Simulation summary

We ran DFT (r2SCAN) on trigonal In2Ti4CO (space group P-3m1, #164) and found that its cell volume per atom is 14.7 Å³/atom.
When cubic IrSbTe (space group P213, #198) is calculated with hybrid DFT (HSE06), the calculated band gap is 1.26 eV.